First-principles data

rev-vdW-DF2 gives the elementary step HCOOH* → COOH* + H* on EtCp-covered Ru(0001) (1.9 EtCp nm⁻²) (slab cell with a surface area of 1.59 nm²) (remark: this method missed its lab check on clean surfaces' barriers; the clean surface's cell may differ in width) a TS energy shift, covered minus clean surface, gas-referenced of 0.19 eV.

r²SCAN+rVV10//rev-vdW-DF2 predicts that the elementary step MoO$_2$Br$_2$* → MoO$_2$Br* + Br* on B-covered Mo(110) with 23.2 preadsorbed B atoms per nm² (slab cell with a surface area of 1.12 nm²) (remark: the same calculation in rev-vdW-DF2 missed its lab check on clean surfaces' barriers; it binds differently on the clean surface) has a TS energy shift, covered minus clean surface, gas-referenced of 5.44 eV.